DFT results

## TlIn2I3 [Cmcm], (010) surface
r2SCAN+rVV10 results
E_ads of CO (this calculation's functional): -0.084 eV
internal bond length r of CO(ads): 1.127 Å

## cubic caesium silver bismuth chloride, (111) slab
r2SCAN+rVV10 results
E_ads of CO (this calculation's functional): -0.625 eV

## delafossite CuRhO2, (01-12) slab
r2SCAN meta-GGA results
E_ads of CO (this calculation's functional): -1.95 eV

## Cs4InI5 [I4], (130) slab
r2SCAN+rVV10 results
E_ads of CO (this calculation's functional): -0.188 eV
internal bond length r of CO(ads): 1.127 Å

## CsSn2Br5 [I4/mcm], (110) surface
r2SCAN+rVV10 results
E_ads of CO (this calculation's functional): -0.236 eV
internal bond length r of CO(ads): 1.125 Å